Crystal, Space group, Case, Functional, Remark, Result
WMoO6, -, "two-dimensional structure, biaxially strained in plane by -1.5%", DFT (PBEsol), -, mean distance to the nearest neighbour 1.776 Å; height between the outermost atoms 6.441 Å; shortest distance from W to its first shell of neighbours 1.698 Å; longest distance from W to its first shell of neighbours 1.942 Å
Mg2GeSiN4, "Pc, No. 7", shear strain of +1.5% between the [100] and [010] directions, DFT (r2SCAN), -, mean distance to the nearest neighbour 1.838 Å; shortest distance from Ge to its first shell of neighbours 1.842 Å; longest distance from Ge to its first shell of neighbours 1.874 Å
Ti3PtSi4, "Pm, No. 6", +1.5% biaxial (010) strain at constant perpendicular cell length, DFT (PBE), -, mean distance to the nearest neighbour 2.503 Å; shortest distance from Pt to its first shell of neighbours 2.471 Å; longest distance from Pt to its first shell of neighbours 2.931 Å
PbSi3C2Ge2, P3m1, on the lattice of SnSi3C2Ge2, DFT (PBE), -, mean distance to the nearest neighbour 2.184 Å; mean distance from the Pb site to its 10 nearest neighbours 3.176 Å
PtPdCo2Si4, "Pm, No. 6", "-3% strain along [010], no Poisson relaxation", DFT (PBE), -, mean distance to the nearest neighbour 2.308 Å; shortest distance from Pt to its first shell of neighbours 2.421 Å; longest distance from Pt to its first shell of neighbours 2.891 Å
Fe2CoPt2Ru3, "Pmm2, No. 25", using the Fe2CoPt2Ni3 cell parameters, DFT (PBEsol), -, mean distance to the nearest neighbour 2.503 Å; mean distance from the Ru site to its 12 nearest neighbours 2.558 Å
CuNb2MoCo8, "P-4m2, No. 115", using the TiNb2MoCo8 cell parameters, DFT (PBE), -, mean distance to the nearest neighbour 2.481 Å; mean distance from the Cu site to its 16 nearest neighbours 2.793 Å
Cd6S5Se, "Cm, No. 8", +3% biaxial (001) strain at constant perpendicular cell length, DFT (PBEsol), -, mean distance to the nearest neighbour 2.580 Å; shortest distance from Se to its first shell of neighbours 2.656 Å; longest distance from Se to its first shell of neighbours 2.680 Å
YTaBr7Cl, "P1, No. 1", +2.4% biaxial (100) strain at constant perpendicular cell length, PBE+D3(BJ), -, mean distance to the nearest neighbour 2.538 Å; shortest distance from Cl to its first shell of neighbours 2.402 Å; longest distance from Cl to its first shell of neighbours 2.402 Å
WMoN2, "P3m1, No. 156", shear strain of +1.5% between the [1-100] and [11-20] directions, DFT (r2SCAN), -, mean distance to the nearest neighbour 2.154 Å; shortest distance from W to its first shell of neighbours 2.120 Å; longest distance from W to its first shell of neighbours 2.260 Å
rock-salt vanadium monoxide, "Fm-3m, No. 225", +3% biaxial (110) strain at constant perpendicular cell length, DFT (PBEsol), -, mean distance to the nearest neighbour 2.127 Å; shortest distance from V to its first shell of neighbours 2.127 Å; longest distance from V to its first shell of neighbours 2.158 Å
YBaCuFeO5, "P4mm, No. 99", -1.5% biaxial (001) strain at constant perpendicular cell length, DFT (PBE), -, mean distance to the nearest neighbour 2.061 Å; shortest distance from Ba to its first shell of neighbours 2.749 Å; longest distance from Ba to its first shell of neighbours 2.934 Å
Hf3ZrO8, Amm2, "+3% uniaxial strain along [001], other dimensions held", DFT (PBEsol), -, mean distance to the nearest neighbour 2.051 Å; shortest distance from Zr to its first shell of neighbours 2.062 Å; longest distance from Zr to its first shell of neighbours 2.066 Å
BaNi2PAs, "P4mm, No. 99", "+1.6% strain along [110], no Poisson relaxation", DFT (PBE), -, mean distance to the nearest neighbour 2.529 Å; shortest distance from Ba to its first shell of neighbours 3.336 Å; longest distance from Ba to its first shell of neighbours 3.998 Å
Au3CuSn4, "P-3m1, No. 164", "+2.4% strain along [1-100], no Poisson relaxation", DFT (PBEsol), -, mean distance to the nearest neighbour 2.733 Å; shortest distance from Cu to its first shell of neighbours 2.589 Å; longest distance from Cu to its first shell of neighbours 2.782 Å
Fe3Co2Mn, P-3m1, "+2% biaxial strain in the (10-10) plane, other dimensions held", DFT (PBEsol), -, mean distance to the nearest neighbour 2.429 Å; shortest distance from Co to its first shell of neighbours 2.429 Å; longest distance from Co to its first shell of neighbours 2.480 Å
MgZnSi2N4, P21, "+1.5% biaxial strain in the (001) plane, other dimensions held", DFT (PBEsol), -, mean distance to the nearest neighbour 1.835 Å; shortest distance from Zn to its first shell of neighbours 2.057 Å; longest distance from Zn to its first shell of neighbours 2.090 Å
LaRu2As2, "I4/mmm, No. 139", using the LaRu2Si2 cell parameters, DFT (PBE), -, mean distance to the nearest neighbour 2.603 Å; mean distance from the As site to its 4 nearest neighbours 2.437 Å
Y2F3Cl3, "P-6m2, No. 187", -, DFT (PBEsol), doubtful, mean distance to the nearest neighbour 2.535 Å; lattice constant c 7.873 Å; mean distance from the Y site to its 5 nearest neighbours 2.542 Å
Mg2CdZnO4, "C2/m, No. 12", +2% biaxial (100) strain at constant perpendicular cell length, DFT (PBEsol), -, mean distance to the nearest neighbour 2.172 Å; shortest distance from Mg to its first shell of neighbours 2.194 Å; longest distance from Mg to its first shell of neighbours 2.242 Å
Si6C5Ge, "Cm, No. 8", shear strain of +3% between the [100] and [010] directions, DFT (PBE), -, mean distance to the nearest neighbour 1.930 Å; shortest distance from Si to its first shell of neighbours 1.859 Å; longest distance from Si to its first shell of neighbours 2.029 Å
infinite-layer CaFeO2, "P4/mmm, No. 123", using the CaCuO2 cell parameters, DFT (PBE), -, mean distance to the nearest neighbour 2.083 Å; mean distance from the Fe site to its 4 nearest neighbours 1.939 Å
GaPO4, Pmc21, on the lattice of GaVO4, DFT (PBE), -, mean distance to the nearest neighbour 1.798 Å; mean distance from the P site to its 6 nearest neighbours 1.808 Å
Na3As (sodium arsenide), "P6_3/mmc, No. 194", using the Na3Sb cell parameters, DFT (PBEsol), -, mean distance to the nearest neighbour 3.085 Å; mean distance from the As site to its 11 nearest neighbours 3.298 Å